According to HSE12, the (010) surface of PbCd2Se3 (C2/c, No. 15) (6.2 Å thick film) has a computed smallest direct gap of 1.275 eV.